{"formula": "interstitial Ni atom in low-density a-SiO₂", "case": "in the -1 charge state, mean over the most stable site of each cell", "xc": "r²SCAN", "remark": "this method missed its lab check; the glass is a bond-switching model", "dNN of Ni [Å]": 1.83}
{"formula": "GaAs", "sg": "F4̄3m, no. 216", "case": "Ni_i at the As core of the full 60° dislocation, Burgers vector 1/2⟨110⟩, line along ⟨110⟩, glide plane (111), core structure: glide set, with a 5/7 ring and a single period, one defect per 16.0 Å of line", "xc": "r²SCAN", "Ni nearest-neighbour distance at the dislocation core (q = 0) [Å]": 2.20, "Löwdin atomic charge of Ni at the dislocation core (defect charge state 0) [e]": 0.50, "lowest-energy site to core center distance (q = 0) [Å]": 0.5, "excess Voronoi volume of its most stable site in the clean dislocation core, for charge state 0 [%]": 0.3}
{"formula": "SiC", "sg": "P6₃mc, no. 186", "case": "nickel interstitial at an a-type edge dislocation threading along [0001], 4H polytype, b = 1/3⟨11-20⟩, line direction [0001], slip plane (11̄00), lowest-energy core found, defect spacing 10.1 Å along the line", "xc": "r²SCAN", "nearest-neighbor distance of Ni in bulk, q = 0 [Å]": 1.98, "Löwdin charge of Ni in the bulk, charge state 0 [e]": 0.68, "relaxation volume in the bulk, charge state 0 [Å³]": 8.6}
{"formula": "Ni atom dissolved interstitially in amorphous Nb₂O₅", "case": "in the +3 charge state, mean over the most stable site of each cell", "xc": "r²SCAN", "remark": "this method missed its lab check; a learned potential made the glass", "dNN of Ni [Å]": 1.81}